tetragonal LiScS2 (I41/amd)
functional: GGA-PBEsol
remark: without LO-TO splitting
top optical phonon: 302 cm⁻¹

monoclinic Lu2Ga2P2SbAs (P2)
functional: r²SCAN
remark: without LO-TO splitting
top optical phonon: 358 cm⁻¹

rhombohedral LaBiAl2O6 (R3), (0001) biaxial strain, ε_∥ = +3%, ε_⊥ = 0
functional: GGA-PBEsol
remark: without LO-TO splitting
top optical phonon: 671 cm⁻¹

HfTiCu (I4mm), -1.5% uniaxial strain along [100]
functional: PET-OMat-S (machine-learned potential)
remark: without LO-TO splitting
top optical phonon: 241 cm⁻¹

orthorhombic BaCa2O3 (Immm), in the unit cell of BaSr2O3
functional: Hartree-Fock+SOC
remark: without LO-TO splitting
top optical phonon: 361 cm⁻¹

FePb (P6/mmm)
functional: GGA-PBEsol
remark: without LO-TO splitting
top optical phonon: 233 cm⁻¹

Cd4S2SeTe (I-42m)
functional: SevenNet-l3i5 (machine-learned potential)
remark: without LO-TO splitting
top optical phonon: 246 cm⁻¹

Al2S2ClBr (Cm), -1.2% biaxial strain in the (010) plane
functional: HSE06+D3
remark: without LO-TO splitting
top optical phonon: 570 cm⁻¹